Simulation summary

formula; space group; system; method; remark; ΔE_sub [eV]
M-type GdTaO4; C2/c; La substituting for Gd, 1 in 4; SOGGA; doubtful: it includes the strain energy of another functional's geometry; 0.12